First-principles data

La2TeO6 [P21] / derived from HSE06, and from the study of self-trapping (r2SCAN, with the carrier's self-interaction removed), with any spin-orbit correction / calculated Eg (incl. any SOC shift) − small electron polaron level depth: 1.99 eV